First-principles data

[ωB97M-V//r2SCAN+rVV10] hydroxylated α-cristobalite SiO2(101) with 4.9 single silanols per nm², reaction O-Hf(C5H5)(NMe2)2* + H → O-Hf(C5H5)(NMe2)* + HNMe2 (ligand's removal by a hydrogen atom; following O-H* + HfCp(NMe2)3 → O-Hf(C5H5)(NMe2)2* + HNMe2; the grafted Hf is bonded to one O of the surface), 1.63 nm² surface cell (remark: not checked against measurements; the surface has already gained unpaired spins): activation barrier (from the adsorbed state) = 0.24 eV